Computed values

InGaZnO$_4$ (amorphous), In atom (with a share of the trapped electrons; neighbours O at 2.16, 2.17, 2.24, 2.26 and 2.57 Å; nearest metal In at 2.80 Å; 1.91 Å from the defect) at an O vacancy with one H 2.3 Å away (charge -1; as H on metal; the missing O was bonded to 3 In and 1 Ga; the metals nearest to the vacant site are In at 1.9 Å, In at 1.9 Å, Ga at 2.1 Å, In at 2.6 Å and Ga at 3.6 Å)
functional: r2SCAN
remark: a learned potential made the glass; it may ionize in a larger cell; metals trap two of the electrons, and in HSE06 such forms are almost never as stable as charge +1
number of s electrons gained within the atom's sphere on introducing the defect: 0.14

amorphous oxide with a metal composition of In:Ga:Zn = 1:3:6, Zn atom (with a share of the trapped electrons; neighbours O at 1.96, 2.02 and 2.03 Å; nearest metal Zn at 2.40 Å; 1.83 Å from the defect) at an O vacancy holding one H (charge -1; as H on metal; the missing O was bonded to 4 Zn; nearest metals Zn at 1.6 Å, Zn at 1.8 Å, Zn at 1.8 Å, Zn at 2.3 Å and Zn at 3.1 Å)
functional: r2SCAN
remark: a learned potential made the glass; metals trap two of the electrons, and in HSE06 such forms are almost never as stable as charge +1
number of s electrons gained within the atom's sphere on introducing the defect: 0.07